Simulation summary

We ran r²SCAN on a Zn atom (bonded to 4 O; 2.81 Å from the defect) at interstitial H (charge -1; as H on metal; nearest metals Zn at 1.5 Å, Zn at 2.0 Å, Zn at 2.7 Å, Zn at 2.8 Å and Zn at 3.0 Å) in a-GaZnO (Ga:Zn = 1:5) (remark: not checked against measurements; a learned potential made the glass; usually not the lowest form at this charge; without the cell's charged background, about 0.2 eV higher per unit of positive charge; with the core hole its sign may differ) and found that its Zn 1s binding energy shift in the initial-state approximation, relative to the Zn mean in the pristine film is 0.00 eV and its initial-state ΔBE(Zn 1s) vs. the same atom without the defect is 0.11 eV.